{"compound": "ferruccite (NaBF4)", "space_group": "Cmcm", "method": "r2SCAN-L", "remark": "doubtful: it includes the strain energy of another functional's geometry", "ΔHf [eV/atom]": -2.98, "experimental value": "formation enthalpy -1774 kJ/mol, or -3.064 eV/atom (single crystal, 298 K)"}
{"compound": "ordered In0.2Al0.8P0.6Sb0.4", "space_group": "R3m, no. 160", "method": "DFT-r2SCAN", "ΔHf [eV/atom]": -0.43}
{"compound": "potassium thallium copper bromide (KTlCu2Br4)", "space_group": "I222, no. 23", "method": "DFT-r2SCAN", "ΔHf [eV/atom]": -0.98}
{"compound": "intermetallic NbCu", "space_group": "P4/mmm, no. 123", "method": "BEEF-vdW", "ΔHf [eV/atom]": 0.10}